DFT results

With LAK on r2SCAN geometries, we obtain for a Zn atom (bonded to 4 O; 3.30 Å from the defect) at interstitial H (charge -1; as H on metal; nearest metals Ga at 1.6 Å, Zn at 2.1 Å, In at 3.1 Å, Zn at 3.2 Å and In at 3.3 Å) in amorphous 3:1:2 indium-gallium-zinc oxide (remark: such values missed their lab check; a learned potential made the glass; usually not the lowest form at this charge; includes a lasting rearrangement of the glass) a quadrupole coupling C_Q of ⁶⁷Zn of -7.5 MHz. With HSE06 on r2SCAN geometries, we obtain for a Zn atom (neighbours O at 1.89, 1.90 and 1.92 Å; H at 1.64 and 1.96 Å; nearest metal Zn at 2.90 Å; 1.64 Å from the defect) at an O vacancy holding two H (charge +1; as two H on metals; the missing O was bonded to 2 Ga and 2 Zn; nearest metals Ga at 2.0 Å, Zn at 2.0 Å, Zn at 2.3 Å, Ga at 2.4 Å and Ga at 3.3 Å) in amorphous oxide of Ga and Zn in the atomic ratio 5:1 (remark: a learned potential made the glass; the isotropic part lacks core polarization; this form is never the stable one in HSE06) an isotropic ⁶⁷Zn hyperfine coupling of -77.0 MHz, a principal ⁶⁷Zn hyperfine value (smallest in size) of -55.0 MHz, a principal ⁶⁷Zn hyperfine value (middle in size) of -76.0 MHz and a principal ⁶⁷Zn hyperfine value (largest in size) of -100 MHz. With r2SCAN+rVV10, we obtain for W at the CSL interface of Ru(0001) with two graphene layers (most stable site, one solute atom per 0.82 nm², matched at 13:16 surface cells, rotated by 13.9°, graphene strained by -1% and -1%) (remark: an idealized interface, with no sites tried inside the graphene) a shortest W-Ru distance from the solute of 2.58 Å, a Bader charge of the W solute of 0.99 e, a Hirshfeld magnetic moment of the W solute of 0.00 μB and a Voronoi volume of the W solute of 13.4 Å³. With r²SCAN, we obtain for monoclinic P21/c Hf0.5Zr0.5O2 co-doped with La (12.5%) and Nb (12.5%) on the cation sublattice (stress-free, one quasi-random Hf12Zr12La4Nb4O64 cell) a mean static permittivity (at fixed strain) of 24.7, a lowest principal static permittivity (at fixed strain) of 18.3, a middle principal static permittivity (at fixed strain) of 24.4 and a highest principal static permittivity (at fixed strain) of 31.4. Calculations on the Σ59 (7-13)[11-2] symmetric tilt grain boundary in CsCl-type IrAl with RPBE (remark: not checked against measurements) yield a work of separation of 2.86 J/m². Calculations on a-InGaZnO (In:Ga:Zn = 4:1:1) with one O atom replaced by N (at an O site originally bonded to Ga at 1.82 Å, In at 2.11 Å, In at 2.17 Å, Fermi level at the conduction band minimum, against ½N2 and ½O2) with r²SCAN (remark: a learned potential made the glass; not checked against measurements, and a related check on crystals missed; a single hole may be bound too weakly; one site in one model) yield a formation energy (charge 0) of 4.68 eV. Calculations on MoOCl4 adsorbed on a full inhibitor layer of trimethoxy(propyl)silane (bound by Si(nPr)(OMe)3 → SiC5H13O2* + CH2O* + ½ H2; 2.0 per nm²) on bare tungsten(110) (1.48 nm² cell) with transition-state theory on optB88-vdW//r2SCAN+rVV10 (remark: not checked against measurements; each molecule is taken to wait as the bound ion; the adsorbed precursor is ionized, so this holds only at about one per cell; with estimated vibrations) yield a Arrhenius activation energy of molecular desorption (400 °C) of 2.65 eV, a log10 of the rate constant of molecular desorption in s⁻¹ (250 °C) of -9.0, a log10 of the rate constant of molecular desorption in s⁻¹ (400 °C) of -3.3 and a log10 of the rate constant of molecular desorption in s⁻¹ (550 °C) of 0.3. With PBEsol on r2SCAN+rVV10 geometries, we obtain for a short-circuited W(110)/Hf0.5Zr0.5O2(001)/W(110) capacitor with a polar Pca2_1 film (8 cation planes thick, ordered alloy, bcc W strained to fit the film, abrupt single-domain model, polarization counted from cubic fluorite, with 1 O removed for each outermost cation at its top interface, polarized away from the top interface) (remark: not checked against measurements; includes any change in the interface's reconstruction) an energy change from the stoichiometric interface (relative to O2 at 0 K, uncorrected) of 4.24 eV per O removed. Calculations on solid Ni(C12H28NP2Se2)2 (C12H28NP2Se2 has SMILES CC(C)P(=[Se])(N=P([Se-])(C(C)C)C(C)C)C(C)C) (molecular crystal, space group P-1, 2 formula units per primitive cell) with rev-vdW-DF2 (remark: this method missed its lab check on differences between like compounds; this functional's sublimation energies depend on the pseudopotentials) yield a static sublimation energy (no vibrations) of 220.1 kJ/mol, a sublimation enthalpy at 298 K (estimated as the static energy minus 2RT) of 215.1 kJ/mol, an energy to separate the crystal into unrelaxed molecules of 227.0 kJ/mol and an energy change of a free molecule on relaxing from its shape in the crystal of -6.9 kJ/mol. Calculations on aluminum–titanium co-doped tetragonal HfO2 (P42/nmc), on 12.5% and 6.25% of cation sites respectively, with 3.12% of O sites vacant as compensation (stress-free, one quasi-random Hf26Al4Ti2O62 cell) with DFT-LDA (remark: not checked against measurements; the tetragonal cell is distorted, and is tetragonal only on average) yield a mean optical permittivity of 5.03. With HSE06 (relaxed in HSE06), we obtain for a-InGaZnO (In:Ga:Zn = 4:2:3) with one O atom replaced by F (at an O site originally bonded to Zn at 1.92 Å, Zn at 1.99 Å, Zn at 2.00 Å, In at 2.17 Å) (remark: a learned potential made the glass; not checked against measurements; one site in one model; includes a lasting rearrangement of the glass; the glass itself moved as HSE06 relaxed it) a transition level below conduction band (+1/-1) of -0.55 eV. Calculations on a vacancy–silicon defect pair (Va_O–Si_Hf) in monoclinic hafnium dioxide (#14) (charge 0, on the O site with 3 Hf at 2.04 to 2.14 Å, atom: Si with 3 O at 1.70 to 1.82 Å, part of the defect) with r²SCAN yield a Bader charge of Si (ground state) of 1.86 e. Calculations on the gas-phase reaction TiCl3(NCO) → TiCl3 + NCO with PBE0-D3(BJ) (remark: not checked against measurements) yield a bond dissociation enthalpy at 298 K of 382.7 kJ/mol and a reaction entropy at 298 K and 1 bar of 167 J/(mol K). Calculations on conversion of surface-bound cyclo[CCHCH(O)CHCHCH] to cyclo[CCCH(O)CHCHCH] by O adatoms, with OH* as co-product, on Mo(321) with rev-vdW-DF2 (remark: not checked against measurements) yield a reaction energy (each species adsorbed separately) of -0.12 eV. Calculations on CH3CO(ads) → CH2CO(ads) + H(ads) on Si-terminated IrSi(011) (axes b < a < c) with harmonic transition-state theory on rev-vdW-DF2 (remark: this method missed its lab check on barriers) yield a log10 of the forward rate constant in s⁻¹ (200 °C) of 2.4, a log10 of the forward rate constant in s⁻¹ (300 °C) of 4.2, a log10 of the forward rate constant in s⁻¹ (400 °C) of 5.4 and a log10 of the backward rate constant in s⁻¹ (300 °C, per site at unit coverages) of 6.6. With scalar-relativistic r2SCAN, we obtain for a two-atom system of uncharged P and Cu in free space (lowest electronic state found, positive if the Cu end is positive) a dipole moment (0.5 Å apart) of 1.09 D, a dipole moment (0.6 Å apart) of 2.26 D, a dipole moment (0.7 Å apart) of 4.07 D, a dipole moment (0.8 Å apart) of 0.59 D, a dipole moment (0.9 Å apart) of 0.55 D and a dipole moment (1 Å apart) of 0.76 D. With DFT-LDA, we obtain for an anatase TiO2 supercell of 8 formula units with 2 In and 1 W substituting for Ti (lowest arrangement found, stress-free, space group P1, the ideal anatase cell's axes a ≤ b) (remark: the same calculation in PBEsol on the r2SCAN+rVV10 structure missed its lab check) an optical permittivity along a of 5.95, an optical permittivity along b of 5.72 and an optical permittivity along c of 5.50. Calculations on interstitial tantalum in YAG (yttrium aluminum garnet) (#230) with DD-RSH-CAM (remark: a lower state may be missing; an unsure finite-size correction; this method missed its lab check on levels) yield a zero phonon line (hole capture at charge +4) of 4.10 eV, a relaxation energy (hole capture at charge +4) of 1.38 eV, a mean phonon energy (hole capture at charge +4) of 80 meV, a lower bound on the Huang Rhys factor (hole capture at charge +4) of 17.3, a classical barrier to nonradiative capture (hole capture at charge +4) of 1.34 eV and an emission peak if radiative (hole capture at charge +4) of 2.72 eV. With r2SCAN with HSE06 band edges, we obtain for interstitial iron in sinoite (disilicon dinitride oxide) (remark: a lower state may be missing; an unsure finite-size correction) a zero phonon line (electron capture at charge +2) of 4.26 eV, a relaxation energy (electron capture at charge +2) of 0.97 eV, a mean phonon energy (electron capture at charge +2) of 63 meV, a lower bound on the Huang Rhys factor (electron capture at charge +2) of 15.3, a classical barrier to nonradiative capture (electron capture at charge +2) of 2.81 eV and an emission width at 300 K (electron capture at charge +2) of 0.63 eV. With G0W0@r2SCAN + r2SCAN relaxation energies, we obtain for Re on Ta's site in B-Ta2O5 (C2/c) (remark: spin-orbit coupling matters here, and is left out; less sure for a partly filled d or f shell; the host's gap is unsure; not converged with the cell's size; not checked against measurements) a transition level above valence band (+2/+1) of 2.36 eV. With r²SCAN, we obtain for an O atom (bonded to 2 In and 1 Ga at 1.82 to 2.29 Å) in amorphous 2:2:1 indium-gallium-zinc oxide (defect-free, quenched sample 7) (remark: such values missed their lab check; a learned potential made the glass) a quadrupole coupling C_Q of ¹⁷O of -3.92 MHz and a field-gradient asymmetry η of 0.60. With PBE0-D3(BJ)//ωB97X-D3(BJ), we obtain for the gas-phase dissociative ionization e⁻ + Ge(CH2Ph)Cl3 → GeCl3⁺ + CH2Ph + 2 e⁻ (remark: not checked against measurements) a thermochemical threshold energy at 0 K of 11.26 eV. With PBE0-D3(BJ)//ωB97X-D3(BJ), we obtain for the homogeneous gas-phase protolytic reaction between NbF5 and HCl producing NbClF4 and HF (remark: the same calculation in ωB97M-V missed its lab check on transition metals' reaction enthalpies) a reaction enthalpy at 298 K of 24.7 kJ/mol. With LAK ΔSCF on r2SCAN geometries, we obtain for an O atom (neighbours Ga at 1.86 Å (which has 4 O), Ga at 1.90 Å (5 O), Ga at 2.04 Å (5 O); 3.81 Å from the defect) at an O vacancy (charge 0; the missing O was bonded to 3 Ga; nearest metals Ga at 1.4 Å, Ga at 1.6 Å, Ga at 2.3 Å, Zn at 3.2 Å and Ga at 3.3 Å) in amorphous oxide of Ga and Zn in the atomic ratio 2:1 (remark: not checked against measurements; a learned potential made the glass) a core-level O 1s binding-energy shift (relative to its element's mean in the defect-free film) of -0.09 eV. With r2SCAN-D4//ωB97X-D3(BJ), we obtain for the gas-phase dissociative ionization e⁻ + TeCl(SMe) → Te(SMe)⁺ + Cl + 2 e⁻ (remark: not checked against measurements; a ground state's spin is unsure) a thermochemical threshold energy at 0 K of 10.72 eV. With B3LYP-D4/C-PCM, we obtain for the intermediate in the aqueous cleavage of the Si-C bond of Si(OSiH3)3-CH3 (a cluster model of a low-k organosilicate) by two HF (3 further explicit waters, etchant at 1 mol/L, its parts already together, associative path; at this point: adduct) a Si-C distance (bond to the leaving group) of 1.865 Å, a Si-F distance (new bond) of 1.778 Å and an angle between the new bond and the bond to the leaving group of 90 degrees. With r2SCAN + Boltzmann transport with electron-phonon scattering, we obtain for distrontium nitride (Sr2N) (#166) (remark: this method missed its lab check; without dispersion, so weakly bound layers or chains may lie too far apart) a phonon-limited resistivity at 295 K (along a) of 5.69 μΩ cm, a phonon-limited resistivity at 295 K (along c) of 93.7 μΩ cm, a phonon-limited resistivity at 295 K (from the conductivity's mean over directions) of 8.29 μΩ cm and an electron mean free path at 295 K, as ρλ over the phonon-limited resistivity of 40.4 nm. With r²SCAN, we obtain for Cu migration by the vacancy mechanism in α-Ti (P63/mmc) (path: the lowest for long-range travel within one plane, on Ti's site, paired with a vacancy of Ti) (remark: a rival form or path lies close; the same calculation in PBEsol missed its lab check) a lowest principal value of the saddle's elastic dipole less the ground state's orientation average (positive if it expands the crystal) of -3.1 eV, a middle principal value of the saddle's elastic dipole less the ground state's orientation average (positive if it expands the crystal) of -1.0 eV and a highest principal value of the saddle's elastic dipole less the ground state's orientation average (positive if it expands the crystal) of 6.1 eV. Calculations on interstitial Ru in alpha-Al2O3 (R-3c) (net spin 2 μB at charge +4 and 1 μB at charge +3) with DD-r2SCAN (remark: the same atoms are lower as another defect; it has rearranged away from the named sites; an unsure charge correction) yield a mass-weighted displacement ΔQ between the charge states (+4/+3) of 1.12 amu^½ Å and a largest displacement of an atom between the charge states (+4/+3) of 0.10 Å. With PBEsol on HSE06 geometries, we obtain for a fluorine–gold defect pair (F_i–Au_Si) in elemental silicon (Si) (charge -1, spin 1/2, about Cs symmetry, nucleus: Si with 4 Si at 2.34 to 2.37 Å, 5.93 Å from the atom with the most spin, mean of 2 alike) (remark: a mean over unlike nuclei or directions; sensitive to the k-mesh) a net spin on the atom (in its Voronoi cell) of 0.028 electrons. With scalar-relativistic r2SCAN, we obtain for a two-atom system of uncharged N and Cs in free space (lowest electronic state found, relative to the separate atoms) (remark: not checked against measurements) an interaction energy (1.8 Å apart) of 0.649 eV, an interaction energy (2 Å apart) of -0.289 eV and an interaction energy (2.2 Å apart) of -1.035 eV. Calculations on O/Al3Ta(110) adlayer system with atomic O on the Al termination (1.4 nm² cell) with rev-vdW-DF2 (remark: the surface itself rearranges; lies above a mixture of thinner and denser layers in rev-vdW-DF2) yield a work function (12.9 per nm²) of 5.31 eV.